crystal & space group & theory & result \\
\hline
Ag$_{3}$Mg$_{8}$Ba$_{3}$ & Immm, No. 71 & r2SCAN & electron occupation of the 5p subshell per barium atom 6.0; barycentre of the filled part of the Ba 5p band referenced to the Fermi energy -14.16 eV; electron occupation of the 4d subshell per silver atom 9.9; barycentre of the filled part of the Ag 4d band referenced to the Fermi energy -5.05 eV \\
Hf2Fe3Ru & P63/mmc & r2SCAN & electron occupation of the 5d subshell per hafnium atom 3.1; barycentre of the filled part of the Hf 5d band referenced to the Fermi energy -2.58 eV; electron occupation of the 3d subshell per iron atom 6.7; barycentre of the filled part of the Fe 3d band referenced to the Fermi energy -2.75 eV; electron occupation of the 4d subshell per ruthenium atom 7.4; barycentre of the filled part of the Ru 4d band referenced to the Fermi energy -3.02 eV \\
PdNaK$_{2}$F$_{6}$ & I4/mmm, No. 139 & r2SCAN & electron occupation of the 3p subshell per potassium atom 6.0; mean energy of the filled potassium 3p states measured from the valence band edge -12.19 eV; electron occupation of the 4d subshell per palladium atom 7.9; mean energy of the filled palladium 4d states measured from the valence band edge -3.29 eV; electron occupation of the 2p subshell per fluorine atom 5.7; mean energy of the filled fluorine 2p states measured from the valence band edge -3.82 eV \\
InZnAgF$_{6}$ & P$\bar{3}$1c, No. 163 & r2SCAN & electron occupation of the 5p subshell per indium atom 0.5; mean energy of the filled indium 5p states measured from the valence band edge -5.08 eV; electron occupation of the 2p subshell per fluorine atom 5.6; mean energy of the filled fluorine 2p states measured from the valence band edge -4.20 eV \\
Mg$_{3}$Ge$_{2}$ & P4$_{3}$2$_{1}$2, No. 96 & r2SCAN & electron occupation of the 4s subshell per germanium atom 1.7; barycentre of the filled part of the Ge 4s band referenced to the Fermi energy -8.66 eV; electron occupation of the 4p subshell per germanium atom 3.9; barycentre of the filled part of the Ge 4p band referenced to the Fermi energy -3.11 eV \\
C$_{4}$H$_{18}$Cl$_{2}$CuN$_{10}$O$_{2}$ & P$\bar{1}$, No. 2 & r²SCAN+rVV10 & electron occupation of the 3d subshell per copper atom 9.3; mean energy of the filled copper 3d states measured from the valence band edge -2.56 eV; electron occupation of the 2p subshell per carbon atom 1.7; mean energy of the filled carbon 2p states measured from the valence band edge -7.15 eV; electron occupation of the 2p subshell per oxygen atom 5.0; mean energy of the filled oxygen 2p states measured from the valence band edge -5.05 eV \\
AlInYLa & F$\bar{4}$3m, No. 216 & r2SCAN & electron occupation of the 5s subshell per indium atom 1.2; barycentre of the filled part of the In 5s band referenced to the Fermi energy -5.69 eV; electron occupation of the 5p subshell per indium atom 2.0; barycentre of the filled part of the In 5p band referenced to the Fermi energy -1.91 eV; electron occupation of the 3p subshell per aluminum atom 2.0; barycentre of the filled part of the Al 3p band referenced to the Fermi energy -1.76 eV \\
PdBa$_{2}$ & Pnnm, No. 58 & r2SCAN & electron occupation of the 5p subshell per barium atom 6.0; barycentre of the filled part of the Ba 5p band referenced to the Fermi energy -14.25 eV; electron occupation of the 4d subshell per palladium atom 9.7; barycentre of the filled part of the Pd 4d band referenced to the Fermi energy -2.84 eV \\